Calculated properties

| crystal | space group | case | method | remark | result |
|---|---|---|---|---|---|
| MgRbH2Cl | P4/mmm, No. 123 | - | PBEsol | - | highest Gamma-point phonon wavenumber of the calculated cell 993.5 cm-1 |
| Mo2N (dimolybdenum nitride) | R-3m, No. 166 | at 4 GPa | r²SCAN | - | N(E) within ~0.2 eV of EF 0.531 states/eV per atom; average Fermi velocity 4.118 10⁵ m/s |
| ScRhAu2 | I4/mmm | - | r²SCAN | - | formation energy per atom -0.7 eV per atom |
| Ti6In2O | P-3m1 | - | HISS | - | volume 16 Å³ per atom |
| ordered SnSe1.5S0.5 | C2, No. 5 | - | PBEsol | - | volume 30 Å³ per atom |
| Ti2SnPb3O9 | P4mm, No. 99 | - | r²SCAN | - | electron band mass 0.59 mₑ |
| In4PAsSb2 | R3m | at 1 GPa | HSE06 | - | volume 30 Å³ per atom |
| solid hydrogen peroxide (HO) | - | at 6 GPa | rVV10 | - | theoretical minimum direct band gap 4.399 eV |
| TaIr5Al4 | P4/mmm | - | HSE12+SOC | - | N(E) within ~0.2 eV of EF 0.154 states/eV per atom |
| PtNi3La4Si4 | C2, No. 5 | - | MACE-MPA-0 (machine-learned potential) | - | volume 21 Å³ per atom |
| Pb4SSe2Te | P4/mmm | -0.5% biaxial strain in the (001) plane | ωB97X | - | theoretical minimum direct band gap 4.173 eV |
| SnAg2MgTe4 | I-4, No. 82 | - | PBEsol | - | lowest optical phonon frequency at Γ (imaginary shown as negative) 27.77 cm-1 |
| ZnSr3 | P4/mmm, No. 123 | - | PBEsol | - | N(E) within ~0.2 eV of EF 0.906 states/eV per atom; average Fermi velocity 3.481 10⁵ m/s; unscreened plasma energy averaged over polarisation directions 3.171 eV; unscreened plasma energy in the basal plane 3.063 eV; c-axis Drude plasma frequency 3.376 eV; product of resistivity and electron mean free path, averaged over directions 23.49 10⁻¹⁶ Ω m² |
| NbSe2 (niobium diselenide) | P6_3/mmc, No. 194 | - | GFN1-xTB (tight binding) | without LO-TO splitting | highest-frequency Γ mode without LO–TO splitting 273 cm-1 |
| SnHgAgCuS4 | I-4, No. 82 | +0.75% (001) biaxial strain | r²SCAN | - | lowest optical phonon frequency at Γ (imaginary shown as negative) 32.59 cm-1 |
| Cu2LuLaO2S2 | P4mm, No. 99 | - | PBEsol | - | theoretical energy gap 1.3 eV |